First-principles data

At the r2SCAN+rVV10 level, monoclinic MoGa31Sn8Sb16Te7I (space group Cm) (remark: the magnetic order is undecided) shows a magnetic moment per atom of 0.0 μ_B/atom.
According to r2SCAN+rVV10, AlB2-type beryllium diboride has a magnetic moment per atom of 0.0 μ_B/atom.
At the r2SCAN+rVV10 level, orthorhombic Zr2O3Te (space group Pca21) shows a magnetic moment per atom of 0.0 μ_B/atom.
According to DFT (r2SCAN), monoclinic CuRu2I6 (space group Cm) (remark: the magnetic order is undecided) has a magnetic moment per atom of 0.1 μ_B/atom.
At the r2SCAN+rVV10 level, In2GaTe3 (space group P-3m1) shows a magnetic moment per atom of 0.0 μ_B/atom.
According to DFT (r2SCAN), monoclinic BaSc8As2Se8 (space group P2/m) has a magnetic moment per atom of 0.0 μ_B/atom.
According to DFT (r2SCAN), orthorhombic La2Lu3YMoSb2 (space group Pmm2) has a magnetic moment per atom of 0.2 μ_B/atom.
At the DFT (r2SCAN) level, rhombohedral CaThSb2 (space group R-3m) shows a magnetic moment per atom of 0.0 μ_B/atom.
According to DFT (r2SCAN), rhombohedral CsBa7Ir12O38 (space group R3) has a magnetic moment per atom of 0.0 μ_B/atom.
According to DFT (r2SCAN), monoclinic NiAuPb3 (space group P21/m) has a magnetic moment per atom of 0.0 μ_B/atom.
According to DFT (r2SCAN), orthorhombic CrCoB8 (space group P21212) has a magnetic moment per atom of 0.0 μ_B/atom.
At the DFT (r2SCAN) level, Sc4ZrN4 (space group I4/m) shows a magnetic moment per atom of 0.0 μ_B/atom.
According to DFT (r2SCAN), BaAl2HfO6 (space group C2) has a magnetic moment per atom of 0.0 μ_B/atom.
According to r2SCAN+rVV10, Na2La2Th5 (space group P-3m1) (remark: the magnetic order is undecided) has a magnetic moment per atom of 0.0 μ_B/atom.
At the hybrid DFT (HSE06) level, monoclinic Li2Sc3Ti4N9 (space group C2/m) shows a magnetic moment per atom of 0.0 μ_B/atom.
At the DFT (r2SCAN) level, triclinic NaV2O5 (space group P-1) shows a magnetic moment per atom of 0.0 μ_B/atom.
At the DFT (r2SCAN) level, monoclinic CsSc6Te8 (space group P2/m) (remark: the magnetic order is undecided) shows a magnetic moment per atom of 0.0 μ_B/atom.
At the r2SCAN+rVV10 level, rhombohedral Bi5Te4Se2Cl2 (space group R-3m) shows a magnetic moment per atom of 0.0 μ_B/atom.
According to DFT (r2SCAN), Mg63Zn8SiN48 (space group P3) has a magnetic moment per atom of 0.0 μ_B/atom.
According to r2SCAN+rVV10, In4N3 (space group I-4m2) has a magnetic moment per atom of 0.0 μ_B/atom.
At the hybrid DFT (HSE06) level, KNaTiO2(O2) (space group C2/c) shows a magnetic moment per atom of 0.0 μ_B/atom.
At the DFT (r2SCAN) level, monoclinic AgPO3 (silver(I) metaphosphate) (space group P21/c) shows a magnetic moment per atom of 0.0 μ_B/atom.
According to hybrid DFT (HSE06), ZnBeO2 (space group Pca21) has a magnetic moment per atom of 0.0 μ_B/atom.
According to r2SCAN+rVV10, Ta32GaSe7 (space group P4mm) has a magnetic moment per atom of 0.0 μ_B/atom.
At the DFT (r2SCAN) level, rhombohedral NaY4Th3As6Te2 (space group R-3m) shows a magnetic moment per atom of 0.0 μ_B/atom.
At the r2SCAN+rVV10 level, KAgIn2S4 (space group I-42m) shows a magnetic moment per atom of 0.0 μ_B/atom.
At the DFT (r2SCAN) level, tetragonal NiThN2 (space group I4/mcm) shows a magnetic moment per atom of 0.0 μ_B/atom.
According to DFT (r2SCAN), hexagonal Mn3Fe3SiBP (space group P-6) has a magnetic moment per atom of 1.6 μ_B/atom.
At the DFT (r2SCAN) level, tetragonal Ni3Au2Al4 (space group I4/mmm) shows a magnetic moment per atom of 0.0 μ_B/atom.
At the DFT (r2SCAN) level, tetragonal Ti2O (dititanium monoxide) (space group P42/mnm) shows a magnetic moment per atom of 0.0 μ_B/atom.
At the DFT (PBEsol) level, tetragonal Ti21N23 (space group P4/mmm) shows a magnetic moment per atom of 0.0 μ_B/atom.
According to r2SCAN+rVV10, cubic ordered KTe0.5Se1.5 (space group P213) has a magnetic moment per atom of 0.0 μ_B/atom.